compound	system	functional	remark	2D density of O(film)···Pt(electrode) close contacts [per nm²]	shortest distance from a film oxygen atom to an electrode platinum atom [Å]	mean interfacial bond length between film O and electrode Pt [Å]	2D density of Pb(film)···Pt(electrode) close contacts [per nm²]	shortest distance from a film lead atom to an electrode platinum atom [Å]	mean interfacial bond length between film Pb and electrode Pt [Å]
tetragonal P4mm BaTiO3(001) ferroelectric capacitor with Pt(001) electrodes under short-circuit boundary conditions	17 cation planes thick, ending in BaO, fcc Pt strained to fit the film, abrupt single-domain model, with Pb in place of all the outermost cations at its top interface, polarized away from the top interface, at the interface that the polarization points away from	r²SCAN+rVV10	not checked against measurements	6.4	2.07	2.07	6.4	2.69	2.69